DFT results

At the r2SCAN meta-GGA level, monoclinic Sn2PbRb2Se4 [C2/m, #12] shows a heat of formation of -0.85 eV atom⁻¹. At the DFT (PBEsol) level, tetragonal Al4Co2TaTi [P4mm, #99] shows a heat of formation of -0.34 eV atom⁻¹.